Simulation summary

When surface decomposition of SiClI2* to SiClI* + I* on the Si termination of tetragonal-phase WSi2(112) is calculated with r2SCAN+rVV10//rev-vdW-DF2 (remark: not checked against measurements), the energy of reaction with all species adsorbed separately is -0.61 eV. We ran optB88-vdW//rev-vdW-DF2 on the reaction CH2C(CH)N* → CHC(CH)N* + H* on Mo(111) (remark: not checked against measurements) and found that its energy of reaction with all species adsorbed separately is -0.17 eV. When the reaction RuCp2* → Ru(Cp)* + (Cp)* on Ru(10-15) is calculated with optB88-vdW//rev-vdW-DF2 (remark: this method puts whole depositions too far uphill), the energy of reaction with all species adsorbed separately is -1.76 eV. When the reaction O-H* + Hf(NMe2)4 → O-Hf(NMe2)3* + HNMe2 (Hf(NMe2)4 = tetrakis(dimethylamido)hafnium) at a full inhibitor layer of methanesulfonic acid (bound by MeSO3H + OH* → CH3SO3* + H2O; 3.4 per nm²) on OH-terminated amorphous SiO2 (4.1 OH nm⁻²) (cell footprint 1.45 nm²) is calculated with rev-vdW-DF2//r2SCAN+rVV10 (remark: not checked against measurements; one patch of a glass that a learned potential made; the slab has a lower form), the net reaction energy with reactants and products at infinite separation is -0.22 eV. When the reaction O-[C4H12NSi]* + MoO2Cl2 → O-MoOCl2(O[C4H12NSi])* at a full inhibitor layer of (dimethylamino)trimethylsilane (bound by SiMe3(NMe2) → SiC4H12N* + CH3*; 0.9 per nm²) on clean, unfunctionalized surface of amorphous Al2O3 (cell footprint 1.11 nm²) is calculated with HSE06-D3(BJ)//r2SCAN+rVV10 (remark: not checked against measurements; one patch of a glass that a learned potential made), the ΔE, separated reactants → adsorbed products is -0.91 eV. We ran rev-vdW-DF2 on the breakdown of the acetylacetonate complex Al(CH3CH(CH2)CH3)2(acac) into Al(CH3CH(CH2)CH3)(acac) and CH3CH(CH2)CH3 (all adsorbed) on the aluminum/scandium-terminated (111) face of Al3Sc (acac: acetylacetonate) (remark: this method puts whole depositions too far uphill) and found that its energy of reaction with all species adsorbed separately is -0.30 eV. We ran HSE06-D3(BJ)//r2SCAN+rVV10 on the reaction Ru(acac)3 → Ru(acac)2* + acac* (Ru(acac)3 = tris(acetylacetonato)ruthenium) on OH-terminated amorphous Ta2O5 (4.7 OH nm⁻²) (cell footprint 1.27 nm²) (remark: not checked against measurements; one patch of a glass that a learned potential made; other bonds change too; the slab has a lower form) and found that its ΔE_rxn (separated reactants → adsorbed products, surface annealed) is -0.29 eV. When CH3N* -> CH2N* + H* on PtSi(011) with Si termination, in the b < a < c setting is calculated with rev-vdW-DF2 (remark: not checked against measurements; the surface itself rearranges), the energy of reaction with all species adsorbed separately is -0.37 eV. When the reaction Ta(NMe2)5 → C10H29N5Ta* + H* (by C-H scission; Ta(NMe2)5 = pentakis(dimethylamido)tantalum) on Co (0001), bare (cell footprint 0.84 nm²) is calculated with r2SCAN+rVV10 (remark: not checked against measurements), the ΔE_rxn (separated reactants → adsorbed products, surface annealed) is -1.93 eV. When the etch step (*Si)GeCl3 → *SiCl + GeCl2(g) (GeCl2 leaving; once the site has reacted with 2 Cl2; Ge in place of the reacting Si atom) on Si(100)-(2×1), with one Cl on each dimer atom (1.18 nm² cell) is calculated with r2SCAN+rVV10 (remark: this method missed its lab check on desorption; includes the strain of a crowded layer), the E_rxn to the isolated products is -0.34 eV and the energy change on desorption of the gaseous product is 0.36 eV. When the reaction NH* + O* → OH* + N* on Al/Ni-terminated NiAl(110) is calculated with rev-vdW-DF2 (remark: not checked against measurements), the energy of reaction with all species adsorbed separately is 0.81 eV. When the reaction Zr(NMe2)4 → C8H23N4Zr* + H* (by C-H scission; Zr(NMe2)4 = tetrakis(dimethylamido)zirconium) at a full inhibitor layer of butanethiol (bound by BuSH → C4H9S* + ½ H2; 6.1 per nm²), less one molecule per cell, on bare Cu(111) (1.48 nm² cell) is calculated with rev-vdW-DF2//r2SCAN+rVV10 (remark: not checked against measurements; a product has no bond to the surface, and might desorb), the ΔE, separated reactants → adsorbed products is 0.78 eV. We ran r2SCAN+rVV10//rev-vdW-DF2 on the reaction OH* → H* + O* on N/Ti-terminated TiN(100) (remark: not checked against measurements) and found that its energy of reaction with all species adsorbed separately is 0.41 eV. When the reaction Ru(tmm)(CO)3 → C7H5O3Ru* + H* (by C-H scission; Ru(tmm)(CO)3 = tricarbonyl(trimethylenemethane)ruthenium) at a full inhibitor layer of butanal (bound by butanal → C4H7O* + ½ H2; 4.0 per nm²), less one molecule per cell, on bare W(110) (1.48 nm² cell) is calculated with rev-vdW-DF2//r2SCAN+rVV10 (remark: not checked against measurements; no path to this product was searched; the inhibitors move aside, over an unknown barrier), the ΔE, separated reactants → adsorbed products is -2.09 eV. We ran RPBE//rev-vdW-DF2 on cyclo[CCH(O)CH2CH2CCHCH2CH2]* → cyclo[CCH(O)CH2CH2CCHCH2CH]* + H* on Ir(111) (remark: not checked against measurements) and found that its energy of reaction with all species adsorbed separately is -0.55 eV. We ran r2SCAN+rVV10//rev-vdW-DF2 on the loss of one H atom from adsorbed NH3 to the Rh(211) surface, leaving NH2* and H* (remark: not checked against measurements; the slab's lower magnetic state isn't used) and found that its energy of reaction with all species adsorbed separately is -0.43 eV.